DFT results

trigonal C3 Hf2 Zr1 (P-3m1) / DFT-r2SCAN / density: 10.56 g/cm³ / energy above competing phases: 3 meV/atom / cohesive energy: 7.93 eV/atom / states at Fermi level: 0.12 per eV per atom
tetragonal In2 Se1 Sn1 (I-42d) / r²SCAN+rVV10 / density: 5.45 g/cm³ / energy above competing phases: 54 meV/atom / cohesive energy: 3.15 eV/atom / states at Fermi level: 0.00 per eV per atom